Computed values

Crystal	Space group	Case	Functional	Remark	Result
Al8SbAs7	F-43m	O on As's site, an ordered alloy, on the 24g site with 4 Al neighbours at a mean 2.47 Å	HSE06	this method missed its lab check	(+/−) level relative to the valence band maximum 1.01 eV; (+/−) level's depth below the conduction band minimum 0.66 eV
InGaZnO4 in a low-density amorphous state at 4.75 g/cm³	-	Zn atom (bonded to 4 O; 3.06 Å from the defect) at an O vacancy holding one H (charge +1; as H on metal; the missing O was bonded to 2 In and 1 Ga; nearest metals Ga at 1.7 Å, In at 2.2 Å, In at 2.3 Å, Ga at 3.0 Å and Zn at 3.1 Å)	r2SCAN	such values missed their lab check; a learned potential made the glass	zinc-67 quadrupolar coupling C_Q 26.5 MHz; EFG asymmetry parameter η 0.50
first transition state in the aqueous cleavage of the Si-O bond of Si(NH2)(OH)2-OSiH3 (a cluster model of silicon oxynitride) by two HF	-	3 further explicit waters, etchant at 1 mol/L, its parts already together, associative path; at this point: Si-F forms and 2 H transfers	B3LYP-D4/C-PCM	-	Si-O bond distance (bond to the leaving group) 1.619 Å; imag. freq. (abs. value) 211 cm⁻¹; d(Si–F) of the forming bond 2.334 Å; angle θ between the incipient bond and the bond to the leaving group (LG) 82 °
a single Cl adatom on Zn(0001)	-	-	transition-state theory on PBEsol with r2SCAN+rVV10's prefactor	the same calculation in r2SCAN+rVV10 missed its lab check on barriers; only a scale, as the barrier is under 3 kT	single-path hopping rate in the most favourable direction at 25 °C 3.5e+11 s⁻¹; single-path hopping rate in the most favourable direction at 100 °C 5.8e+11 s⁻¹; single-path hopping rate in the most favourable direction at 250 °C 1e+12 s⁻¹; single-path hopping rate in the most favourable direction at 400 °C 1.4e+12 s⁻¹
ferroelectric o-phase (Pca21) HfO2 (001) layer between two grounded W (110) contacts	-	8 cation planes thick, bcc W strained to fit the film, abrupt single-domain model, polarization counted from cubic fluorite, with 1 O added for each outermost cation at its top interface, polarized toward the top interface	LDA on r2SCAN+rVV10 geometries	not checked against measurements; includes any change in the interface's reconstruction	uncorrected reaction energy for adding oxygen to the stoichiometric interface from O2 at 0 K -4.36 eV per O added
gaseous Si(NMe2)3(OiPr)	-	name: tris(dimethylamino)(isopropoxy)silane	binary-encounter-Bethe (BEB) theory on G0W0 levels//ωB97X-D3(BJ)	not checked against measurements	rate coefficient for ionization by electron impact (Maxwell–Boltzmann distribution, k_BT_e = 2 eV) 1.2e-15 m³/s; rate coefficient for ionization by electron impact (Maxwell–Boltzmann distribution, k_BT_e = 3 eV) 8.4e-15 m³/s; rate coefficient for ionization by electron impact (Maxwell–Boltzmann distribution, k_BT_e = 5 eV) 5.2e-14 m³/s; rate coefficient for ionization by electron impact (Maxwell–Boltzmann distribution, k_BT_e = 10 eV) 2.7e-13 m³/s
monoclinic HfO2	P21/c	Al on Hf's site next to W on Hf's site, charge -1, spin 1, about C1 symmetry, nucleus: Al with 6 O at 1.85 to 2.12 Å, part of the defect, 3.35 Å from the atom with the most spin	HSE06	the isotropic part lacks core polarization	²⁷Al isotropic hyperfine coupling constant 18.5 MHz; axial part b of the aluminum-27 hyperfine interaction (A∥ = A_iso + 2b) 0.92 MHz
baddeleyite (zirconia)	-	Tc-for-Zr substitution, net spin 2 μB at charge +1 and 3 μB at charge 0	DD-r2SCAN	such barriers missed their lab check, and real ones can be far lower	Marcus barrier height for electron trapping at the defect with charge +1 0.99 eV
α-cristobalite SiO2(101) with 4.9 single silanols per nm²	-	band of the rock of CH3 bonded to N (mixed with the antisymmetric N-C stretch of CH3 bonded to N; bend of OH bonded to Si; the 3rd highest in wavenumber of 3 such; one mode per cell) at the reacting site before the step O-Mo(NMe2)3* → O-MoH(NMe2)2* + MeN=CH2 (earlier: Mo(NMe2)4 binds at O-H and loses NMe2 as HNMe2), 1.6 nm² cell	rev-vdW-DF2	not checked against measurements	infrared intensity I⊥ (per cell, field perpendicular to the surface plane) 4.9 km/mol
a-In-Zn-O (cation ratio In:Zn = 5:1)	-	10 non-hydroxyl O atoms (those within 4 Å of the defect) at interstitial H (charge -1; as a hydroxyl; nearest metals In at 2.5 Å, In at 2.5 Å, In at 2.6 Å, In at 2.9 Å and In at 2.9 Å)	r2SCAN	not checked against measurements; a learned potential made the glass; the structure isn't a minimum in HSE06; it may ionize in a larger cell; metals trap two of the electrons, and in HSE06 such forms are almost never as stable as charge +1; includes a lasting rearrangement of the glass; without the cell's charged background, about 0.2 eV higher per unit of positive charge	average initial-state O 1s BE shift vs. the same atoms in the defect-free cell -0.08 eV
reaction Ni(iPr-dad)* → Ni(CH3CH(CH3)NCHCHNC(CH3)CH3)* + H* on Al-terminated Ni2Al3(10-11)	-	iPr-dad: 1,4-diisopropyl-1,4-diazabutadiene	rev-vdW-DF2	-	breaking C-H bond distance at the TS 1.72 Å; abs(ν_imag) at the TS, rigid slab 487 cm⁻¹; Bader charge on the adsorbate in the transition state (net) -2.69 e; ZPE(TS) − ZPE(reactant state) -0.17 eV
balanced reaction W(CH3)6(g) + 3 CH3CH2OH(g) ⟶ W(s) + 6 CH4(g) + 3 CH3CHO(g)	-	-	RPBE//rev-vdW-DF2	this method missed its lab check, putting depositions too far uphill	E_elec(products) − E_elec(reactants) -5.49 eV; free energy of reaction, ΔGr, at 200 °C and a partial pressure of 1 bar for each gas -9.06 eV; free energy of reaction, ΔGr, at 300 °C and a partial pressure of 1 bar for each gas -9.72 eV; free energy of reaction, ΔGr, at 400 °C and a partial pressure of 1 bar for each gas -10.37 eV
gaseous CoCp(C2Me2)(CO)	-	name: (2-butyne)(carbonyl)(cyclopentadienyl)cobalt	binary-encounter-Bethe (BEB) theory on Hartree-Fock orbitals with an ωB97M-V threshold	not checked against measurements; its ionization threshold is unsure	total electron-impact ionization cross section Q_ion(8 eV) 0.133 Å²; total electron-impact ionization cross section Q_ion(10 eV) 0.814 Å²; total electron-impact ionization cross section Q_ion(12 eV) 1.96 Å²; total electron-impact ionization cross section Q_ion(15 eV) 3.81 Å²; total electron-impact ionization cross section Q_ion(20 eV) 8.40 Å²; total electron-impact ionization cross section Q_ion(30 eV) 16.1 Å²
bare Ta(110)	-	surface Ta atom (bonded to H and 10 Ta, and to C and Ga of the adsorbate; 0.3 Å above the adsorbate-free surface's top heavy atom) beside the adsorbed product of the step GaMe3 → GaMe2* + Me*, coverage 0.81 per nm²	r2SCAN+rVV10	the product may have lower forms	internuclear distance of the tantalum-hydrogen bond 2.16 Å; minimum bond distance r_min(Ta–Ta) 2.81 Å; longest Ta–Ta bond length 3.45 Å; interatomic distance of the Ta-C bond (substrate to adsorbate) 2.42 Å; interatomic distance of the Ta-Ga bond (substrate to adsorbate) 2.65 Å
amorphous In-Ga-Zn oxide (In:Ga:Zn = 1:1:4)	-	O atom (bonded to 2 Ga and 2 Zn at 1.84 to 2.25 Å), defect-free, quenched sample 6	r2SCAN	such values missed their lab check; a learned potential made the glass	¹⁷O QCC (C_Q) -3.85 MHz; EFG asymmetry parameter η 0.67
zinc-blende AlP	F-43m	Cu on Al's site	DD-RSH-CAM	a further charge may be stable; this method missed its lab check	max. stable charge state q 0.00 e; lowest stable charge state q -2 e
a-Ga-Zn-O (cation ratio Ga:Zn = 1:2)	-	O atom (bonded to 2 Ga and 2 Zn; 2.91 Å from the defect) at an O vacancy holding two H (charge +2; as one H on metal and a hydroxyl; the missing O was bonded to 2 Ga and 1 Zn; nearest metals Ga at 1.9 Å, Ga at 1.9 Å, Ga at 2.9 Å, Zn at 3.0 Å and Zn at 3.3 Å)	r2SCAN	such values missed their lab check; a learned potential made the glass	¹⁷O QCC (C_Q) 2.53 MHz; EFG asymmetry parameter η 0.68
C2/m β-Ga2O3 as a free-standing (-201) film of 4 cation layers	-	indexed on a 12.2 × 3.0 × 5.8 Å cell, bare	r2SCAN+rVV10	not checked against measurements	surface energy (mean of both faces) 1.31 J/m^2
nitrogen transfer to the surface (HCN* → CH* + N*) on Si-terminated TaSi2(10-12) with an initial Si adatom density of 7.9 nm⁻²	-	1.53 nm² cell	RPBE//rev-vdW-DF2	not checked against measurements; the surface itself rearranges	energy change of the surface reaction, each species adsorbed on its own -0.81 eV
Ir(111), with a quarter layer of O in fcc hollows (2×2)	-	band of the skeletal bend at C bonded to three C and Ru (mixed with the skeletal bend at CH bonded to two C and Ru; the 3rd highest in wavenumber of 4 such; 2 modes per cell) at the reacting site after the step Ru(EtCp)2 → C14H17Ru* + H* (Ru(EtCp)2 dissociates at a C-H bond of an ethyl's CH3), 1.0 nm² cell	r2SCAN+rVV10	the product may have lower forms	relative weight of the specified vibration in the band 27 %
zinc selenide	-	As-for-Se substitution, net spin 1 μB at charge 0 and 0 μB at charge -1	HISS + one-dimensional multiphonon theory with HSE06 coupling	the carrier changes its orbital on the way; from an extrapolated curve; near or past the s-wave limit, so it only shows fast capture; such values missed their lab check badly, and real capture can be far faster	direct multiphonon-emission cross section for valence-band hole capture at 300 K, q = -1 4.8e-14 cm²
cubic silicon	#227	O substituting for Si at the 90° Shockley partial, Burgers vector 1/6⟨112⟩, line along ⟨110⟩, glide plane (111), core structure: glide set, with the single-period reconstruction, one defect per 15.4 Å of line	dielectric-dependent r2SCAN hybrid on r2SCAN geometries	the same calculation in r2SCAN missed its lab check	defect–dislocation binding energy for q = 0, positive for attraction 2.64 eV
(CH3)2NNH2* → CH3N(CH2)NH2* + H* on ethylbenzene-precovered Mo(110) (1.7 molecules/nm²)	-	1.75 nm² cell, PhEt: ethylbenzene	harmonic transition-state theory on rev-vdW-DF2	this method missed its lab check on clean surfaces' barriers; the search may have missed a lower arrangement of the layer; any barrier to entering the layer is left out; may be too fast, as any rise to the separated fragments isn't counted	log10(sr) at 300 °C, with sr the reactive sticking coefficient without blocking by the layer 0.0
TiN film grown by thermal ALD from sequential TiF4 and NH3 exposures, in that order, on N/Ti-terminated TiN(100)	-	doses: 10 Pa for 2 s then 100 Pa for 10 s, with 5 s purges	a mean-field microkinetic model on r2SCAN+rVV10//rev-vdW-DF2 (worse than guessing on published processes)	this model missed its lab check; the model lacks some of a nitride's states, so a lack of growth may be false; no growth of TiN; that may be false, as this functional puts deposition too far uphill	net N deposition per ALD cycle at 400 °C 0.00 atoms/nm²; net Ti deposition per ALD cycle at 400 °C 0.00 atoms/nm²
gaseous InMe2(NEt2)	-	name: (diethylamido)dimethylindium	binary-encounter-Bethe (BEB) theory on G0W0 levels//ωB97X-D3(BJ)	this method missed its lab check	maximum total electron-impact ionization cross section 26.1 Å²
Si(C2H5)(CH3)2-OSiH3 (a model compound for silanized oxides or low-k films) undergoing Si–O cleavage by HF2⁻ in aqueous medium	-	3 further explicit waters, etchant at 1 mol/L, associative path	ωB97M-V/C-PCM//B3LYP-D4	this method missed its lab check	Gibbs free energy barrier at 25 °C (largest rise from the reactants or any preceding minimum) 93.7 kJ mol⁻¹; log10 of the pseudo-first-order Eyring rate constant per bond in s⁻¹ at 25 °C and 1 mol/L etchant -3.6
NO adsorbed on the Rh(111) surface with 1.9 preadsorbed Cp ligands per nm²	-	1.57 nm² cell	rev-vdW-DF2	this method missed its lab check on clean surfaces	adsorption energy, with more negative values meaning stronger binding -2.80 eV
wurtzite-structure AlN with an overall cation-site Y fraction of 25% and the dopants placed only in every other basal plane	-	stress-free, Al36Y12N48 cell, uniform polarization reversal through the layered hexagonal structure	PBEsol	-	½ΔP on switching, c-axis component 115.5 μC cm⁻²
adsorbate-free Al(111)	-	N atom (in H3N2; bonded to 2 H and N, and to Al of the surface) of the adsorbed product of the step N2H4 → NHNH2* + H* (N2H4 dissociates at a bond to H), coverage 0.91 per nm²	RPBE ΔSCF on r2SCAN+rVV10 geometries	not checked against measurements; the product may have lower forms	N 1s binding energy shift with respect to N bound to 2 H and another N in gaseous N2H4 (adsorbate-free surface's work function added) -0.99 eV
substrate-free Hf0.5Zr0.5O2 film with a thickness of 6 cation layers, cut parallel to the (001) plane of the polar Pca21 crystal	-	polar axis c, Hf and Zr in alternate planes, 1×2 cell, with 1 × (F⁻ added on the positive face and O replaced by F on the negative face) per 53 Å² cell	r2SCAN+rVV10	not checked against measurements	polar displacement in the middle of the film as a fraction of the bulk value, along the bulk displacement direction 59 %; abs. IP polar displacement, cations vs. anions, film center 0.014 Å; polar cation shift u⊥ w.r.t. anions (film center, toward the + face) 0.170 Å
gallium arsenide	-	vanadium-for-Ga substitution, charge -1, spin 3/2, about C3v symmetry, nucleus: As with 3 Ga at 2.42 Å and 1 V at 2.50 Å, 2.5 Å from the atom with the most spin	r2SCAN on HSE06 geometries	-	⁷⁵As nuclear quadrupole coupling constant -116 MHz; spin density integrated over the atom's Voronoi cell -0.008 electrons
reaction Co(tmeda)Cl2* → CoCl2* + tmeda* on Co/Si-terminated CoSi(100) precovered with 6.4 Cl per nm²	-	1.56 nm² cell, tmeda: tetramethylethylenediamine	r2SCAN+rVV10//rev-vdW-DF2	the same calculation in rev-vdW-DF2 missed its lab check on clean surfaces' barriers; the energy of spin polarization is rev-vdW-DF2's; the barrier may be far too high, as the path may not begin at the reactant's lowest pose; only an estimate, as no saddle converged; the slab's lower magnetic state isn't used; may be off by tenths of an eV, from the treatment of spin	ETS − EIS, with the adsorbed reactant as initial state 0.97 eV